Computed values

crystal & case & functional & remark & result \\
\hline
2-atom Pd cluster on CH$_{3}$-terminated Si(111), with one CH$_{3}$ per top-layer Si atom & lowest-energy structure found, unreacted with the surface & HSE06+D3(BJ)//r2SCAN+rVV10 & the same calculation in r2SCAN+rVV10 missed its lab check; an atom lies within the surface; the lowest form lies wholly beneath the top layer; a much lower form may have been missed; rests on an intact structure that is metastable against reacting with the surface; a lower structure may have been missed; the heaped form may be barely stable, or a saddle; the flat form isn't level & mean adsorption energy per atom relative to free atoms (positive = exothermic) 3.24 eV \\
2-atom Nb cluster on hydroxylated monoclinic HfO$_{2}$($\bar{1}$11), with 2.3 terminal OH and 2.3 bridging OH per nm² & lowest-energy structure found, unreacted with the surface & PBEsol & the same calculation in r2SCAN+rVV10 missed its lab check; rests on an intact structure that is metastable against reacting with the surface; the program warned about an electronic state & mean adsorption energy per atom relative to free atoms (positive = exothermic) 4.54 eV \\
2-atom Ti nanocluster on the hydroxylated α-Al$_{2}$O$_{3}$(0001) surface carrying 15.3 bridging OH per nm² & lowest-energy configuration found, surface reaction allowed & HSE06+D3(BJ)//r2SCAN+rVV10 & the same calculation in r2SCAN+rVV10 missed its lab check; it reacts with the surface, and a lower structure may well be missing & mean adsorption energy per atom relative to free atoms (positive = exothermic) 4.60 eV \\
zinc cluster (n = 6) on a bare InP(110) substrate & lowest-energy structure found, unreacted with the surface & HSE06+D3(BJ)//r2SCAN+rVV10 & the same calculation in r2SCAN+rVV10 missed its lab check; the flat form isn't level & mean adsorption energy per atom relative to free atoms (positive = exothermic) 1.08 eV; energy cost of dividing into two surface-bound clusters with 4 and 2 atoms 0.48 eV \\
tin cluster (n = 3) on a bare RuO$_{2}$(110) substrate & lowest-energy structure found, unreacted with the surface & PBEsol & the same calculation in r2SCAN+rVV10 missed its lab check; the program warned about an electronic state; the slab's magnetism may be an artefact & mean adsorption energy per atom relative to free atoms (positive = exothermic) 4.02 eV \\